DFT results

Formula  Space group  System  Functional  Formation energy [eV per atom]  experiment
Os₂VAl  P4/mmm  -  r2SCAN  -0.52  -
Cs2HgFeCl6  Fm-3m  -  r2SCAN+rVV10  -1.58  -
ScTiN₂  I4₁/amd  -  PBE  -1.79  -
CeSmRh₄In₂  R3̄m  -  PBE  -0.63  -
Hg₄SO₄  P1  -  r2SCAN  -0.79  -
RbFeCl4  Pnma  -  r2SCAN+U+rVV10  -1.50  -
Gd₂TeSe₂  Immm  -  r2SCAN+rVV10  -1.96  -
hexagonal SrMnO₃  P6₃/mmc  -  HSE06  -2.31  -
VCr₃  Fm3̄m  -  r2SCAN  0.04  -
CsPaOCl4  P4/mcc  no spin  r2SCAN  -2.60  -
Ta₃WC₃  P4/nmm  -  r2SCAN  -0.59  -
SrLaMn₂O₅  P4/mmm  -  r2SCAN+U  -2.79  -
AuF₂  C2/m  -  HSE06  -0.85  -
TaO(AsO₄)  P4/n  -  r2SCAN  -2.21  -
TlHgF₃  R3m  -  r2SCAN  -1.72  -
Y₆Ni₂Zn  Immm  no spin  r2SCAN+rVV10  -0.26  -
Hf2FeBe  Fm-3m  -  r2SCAN  -0.09  -
Sr(OCN)₂  Fdd2  -  r2SCAN  -1.26  -
RbLi₂YF₆  P2₁/m  -  r2SCAN  -3.61  -
Fe2Hf5O13  Cm  -  PBE  -2.85  -
Sr₃Zr₂O₇  I4/mmm  -  r2SCAN  -3.46  -
Cs₂CuInCl₆  Cmcm  -  r2SCAN+rVV10  -1.70  -
KWF₆  Imm2  -  r2SCAN+U  -2.90  KWF6 (phase not stated): formation enthalpy = -2224 kJ/mol (single crystal)
CaNb2O4  Pc  -  r2SCAN  -2.90  -
CsCoFeO₄  I4̄  -  HSE06  -1.43  -
HfW₂Te₄S₂  Pm  -  r2SCAN  -0.68  -
Rb3Co2O5  Cm  -  r2SCAN+U  -1.37  -
Pb3BrF5  P21/m  -  PBE  -2.11  -
LiTlAlF5  Cc  -  r2SCAN  -3.20  -
GaVO₄  Fd3̄m  -  r2SCAN  -2.20  -
CdGeO₃  I4̄  -  r2SCAN  -1.55  -
LiCoF₄  Cc  -  r2SCAN+U  -2.50  -